Computed values

| formula | symmetry | case | theory | result |
|---|---|---|---|---|
| trigonal Pt5Se9Te | P3m1, #156 | neutral vacancy on the selenium sublattice (site 6 of 9), 60-atom supercell, elemental reference states | r2SCAN+D3(BJ) | formation energy 2.10 eV |
| (11-20) rhombohedral V3PO7 surface | R3m, #160 | 8.0 Å slab | DFT-r2SCAN | magnetization M 0.55 μB per atom |